At the r2SCAN shifted to the HSE06 gap level, Cs2BaPu2O7 in I4/mmm, No. 139 shows a direct-transition absorption onset at α = 1 × 10⁴ cm⁻¹ of 2.97 eV, a calculated absorption threshold measured from the band-gap energy of 0.22 eV, a direct-transition absorption onset at α = 10 × 10⁴ cm⁻¹ of 3.65 eV, a direct-transition absorption coefficient α(589 nm) of 0.00 per μm and a η_max of an ideal 0.5 μm thick solar cell (direct transitions only) of 4.5 %.
At the r2SCAN shifted to the HSE06 gap level, LiRhTiO4 in Imma shows a direct-transition absorption onset at α = 1 × 10⁴ cm⁻¹ of 2.94 eV, a calculated absorption threshold measured from the band-gap energy of 0.18 eV, a direct-transition absorption onset at α = 10 × 10⁴ cm⁻¹ of 3.37 eV, a direct-transition absorption coefficient α(589 nm) of 0.00 per μm and a η_max of an ideal 0.5 μm thick solar cell (direct transitions only) of 5.3 %.
According to r2SCAN shifted to the HSE06 gap, MoO3 in Pnma has a direct-transition absorption onset at α = 1 × 10⁴ cm⁻¹ of 3.75 eV, a calculated absorption threshold measured from the band-gap energy of 0.77 eV, a direct-transition absorption onset at α = 10 × 10⁴ cm⁻¹ of 3.88 eV, a direct-transition absorption coefficient α(589 nm) of 0.00 per μm and a η_max of an ideal 0.5 μm thick solar cell (direct transitions only) of 1.0 %.
According to r2SCAN shifted to the HSE06 gap, ErLuAg2O4 in P-3m1, No. 164 (remark: 4f levels left out) has a direct-transition absorption onset at α = 1 × 10⁴ cm⁻¹ of 4.76 eV, a calculated absorption threshold measured from the band-gap energy of 1.15 eV, a direct-transition absorption onset at α = 10 × 10⁴ cm⁻¹ of 4.83 eV, a direct-transition absorption coefficient α(589 nm) of 0.00 per μm and a η_max of an ideal 0.5 μm thick solar cell (direct transitions only) of 0.0 %.
At the r2SCAN+U shifted to the HSE06 gap level, K3V3O8 in P-3m1, No. 164 shows a direct-transition absorption onset at α = 1 × 10⁴ cm⁻¹ of 2.92 eV, a calculated absorption threshold measured from the band-gap energy of 0.09 eV, a direct-transition absorption onset at α = 10 × 10⁴ cm⁻¹ of 3.71 eV, a direct-transition absorption coefficient α(589 nm) of 0.00 per μm and a η_max of an ideal 0.5 μm thick solar cell (direct transitions only) of 3.4 %.
At the r2SCAN shifted to the HSE06 gap level, potassium selenate in Fddd, No. 70 shows a direct-transition absorption onset at α = 1 × 10⁴ cm⁻¹ of 6.78 eV, a calculated absorption threshold measured from the band-gap energy of 0.93 eV, a direct-transition absorption onset at α = 10 × 10⁴ cm⁻¹ of 7.11 eV, a direct-transition absorption coefficient α(589 nm) of 0.00 per μm and a η_max of an ideal 0.5 μm thick solar cell (direct transitions only) of 0.0 %.
At the r2SCAN shifted to the HSE06 gap level, olivine-type Mg2SnS4 shows a direct-transition absorption onset at α = 1 × 10⁴ cm⁻¹ of 3.29 eV, a calculated absorption threshold measured from the band-gap energy of 0.05 eV, a direct-transition absorption onset at α = 10 × 10⁴ cm⁻¹ of 3.89 eV, a direct-transition absorption coefficient α(589 nm) of 0.00 per μm and a η_max of an ideal 0.5 μm thick solar cell (direct transitions only) of 2.3 %.
At the r2SCAN+U shifted to the HSE06 gap level, BiFe2ScO6 in R3, No. 146 shows a direct-transition absorption onset at α = 1 × 10⁴ cm⁻¹ of 3.21 eV, a calculated absorption threshold measured from the band-gap energy of 0.16 eV, a direct-transition absorption onset at α = 10 × 10⁴ cm⁻¹ of 3.33 eV, a direct-transition absorption coefficient α(589 nm) of 0.00 per μm and a η_max of an ideal 0.5 μm thick solar cell (direct transitions only) of 2.6 %.
At the r2SCAN shifted to the HSE06 gap level, Rb2ScIO6 in R-3m shows a direct-transition absorption onset at α = 1 × 10⁴ cm⁻¹ of 4.32 eV, a calculated absorption threshold measured from the band-gap energy of 0.62 eV, a direct-transition absorption onset at α = 10 × 10⁴ cm⁻¹ of 4.65 eV, a direct-transition absorption coefficient α(589 nm) of 0.00 per μm and a η_max of an ideal 0.5 μm thick solar cell (direct transitions only) of 0.0 %.
At the r2SCAN+rVV10 shifted to the HSE06 gap level, CsRb2LiO2 in Pnnm, No. 58 shows a direct-transition absorption onset at α = 1 × 10⁴ cm⁻¹ of 3.52 eV, a calculated absorption threshold measured from the band-gap energy of 0.49 eV, a direct-transition absorption onset at α = 10 × 10⁴ cm⁻¹ of 4.20 eV, a direct-transition absorption coefficient α(589 nm) of 0.00 per μm and a η_max of an ideal 0.5 μm thick solar cell (direct transitions only) of 1.2 %.
At the r2SCAN shifted to the HSE06 gap level, K2Rh2SnO6 in C2/m shows a direct-transition absorption onset at α = 1 × 10⁴ cm⁻¹ of 3.85 eV, a calculated absorption threshold measured from the band-gap energy of 0.13 eV, a direct-transition absorption onset at α = 10 × 10⁴ cm⁻¹ of 4.34 eV, a direct-transition absorption coefficient α(589 nm) of 0.00 per μm and a η_max of an ideal 0.5 μm thick solar cell (direct transitions only) of 0.2 %.
According to r2SCAN shifted to the HSE06 gap, BiNbO4 in C2 has a direct-transition absorption onset at α = 1 × 10⁴ cm⁻¹ of 4.59 eV, a calculated absorption threshold measured from the band-gap energy of 0.91 eV, a direct-transition absorption onset at α = 10 × 10⁴ cm⁻¹ of 4.82 eV, a direct-transition absorption coefficient α(589 nm) of 0.00 per μm and a η_max of an ideal 0.5 μm thick solar cell (direct transitions only) of 0.0 %.
At the r2SCAN shifted to the HSE06 gap level, Cs2RbSmF6 in P21/c, No. 14 (remark: 4f levels left out) shows a direct-transition absorption onset at α = 1 × 10⁴ cm⁻¹ of 8.48 eV, a calculated absorption threshold measured from the band-gap energy of 0.08 eV, a direct-transition absorption onset at α = 10 × 10⁴ cm⁻¹ of 9.55 eV, a direct-transition absorption coefficient α(589 nm) of 0.00 per μm and a η_max of an ideal 0.5 μm thick solar cell (direct transitions only) of 0.0 %.
At the r2SCAN shifted to the HSE06 gap level, Hg2GeF8 in C2/m, No. 12 shows a direct-transition absorption onset at α = 1 × 10⁴ cm⁻¹ of 4.17 eV, a calculated absorption threshold measured from the band-gap energy of 0.71 eV, a direct-transition absorption onset at α = 10 × 10⁴ cm⁻¹ of 5.37 eV, a direct-transition absorption coefficient α(589 nm) of 0.00 per μm and a η_max of an ideal 0.5 μm thick solar cell (direct transitions only) of 0.0 %.
According to r2SCAN+rVV10 shifted to the HSE06 gap, RaMnS2 in Cmcm, No. 63 has a direct-transition absorption onset at α = 1 × 10⁴ cm⁻¹ of 3.33 eV, a calculated absorption threshold measured from the band-gap energy of 0.36 eV, a direct-transition absorption onset at α = 10 × 10⁴ cm⁻¹ of 3.78 eV, a direct-transition absorption coefficient α(589 nm) of 0.00 per μm and a η_max of an ideal 0.5 μm thick solar cell (direct transitions only) of 2.3 %.
According to r2SCAN+rVV10 shifted to the HSE06 gap, CaH3SBr3 in Cm has a direct-transition absorption onset at α = 1 × 10⁴ cm⁻¹ of 5.77 eV, a calculated absorption threshold measured from the band-gap energy of 0.17 eV, a direct-transition absorption onset at α = 10 × 10⁴ cm⁻¹ of 6.02 eV, a direct-transition absorption coefficient α(589 nm) of 0.00 per μm and a η_max of an ideal 0.5 μm thick solar cell (direct transitions only) of 0.0 %.